[r2SCAN] Ba₂Ca₂SiGeSe₈ (Pm, #6), in the Ba₂Ca₂SiGeS₈ lattice: lowest zone-centre optic mode frequency (negative when imaginary) = -45.64 1/cm
[SevenNet-0 (machine-learned potential)] MnNiO2 (Cmmm): lowest zone-centre optic mode frequency (negative when imaginary) = -114.4 1/cm
[MACE-MPA-0+D3(BJ) (machine-learned potential)] Ag2GaBO4 (I-4), +0.75% biaxial strain in the (001) plane: lowest zone-centre optic mode frequency (negative when imaginary) = 64.91 1/cm
[HSE12s] MgIn₂SnN₄ (magnesium indium tin nitride) (I-42m, #121): lowest zone-centre optic mode frequency (negative when imaginary) = 145.7 1/cm
[PET-MAD-S 1.6 (machine-learned potential)] intermetallic Zn₂Sn (Fm-3m, #225): lowest zone-centre optic mode frequency (negative when imaginary) = 112.8 1/cm
[SevenNet-0 (machine-learned potential)] PtPd5As (P4/mmm): lowest zone-centre optic mode frequency (negative when imaginary) = 61.28 1/cm
[PBEsol] intermetallic BaAu₂Sn₂ (I4/mmm, #139), in the BaAu₂Ga₂ lattice: lowest zone-centre optic mode frequency (negative when imaginary) = 49.06 1/cm
[r2SCAN] FeCo₂PdN (iron cobalt palladium nitride) (P4/mmm, #123), [110]–[001] shear strain: +1.12%: lowest zone-centre optic mode frequency (negative when imaginary) = 155.9 1/cm
[MACE-MPA-0 (machine-learned potential)] LaMnSbO₆ (P312, #149), biaxially strained by -2% in the (10-10) plane: lowest zone-centre optic mode frequency (negative when imaginary) = 106.4 1/cm
[PBEsol] AlB₃P₄ (R3m, #160): lowest zone-centre optic mode frequency (negative when imaginary) = 96.55 1/cm
[PBEsol] Ga2Al3Bi5 (I-4m2), on the lattice of Ga2Al3Sb5: lowest zone-centre optic mode frequency (negative when imaginary) = 12.40 1/cm
[SevenNet-0+D3(BJ) (machine-learned potential)] K₂TeO₄ (I-42m, #121): lowest zone-centre optic mode frequency (negative when imaginary) = 54.63 1/cm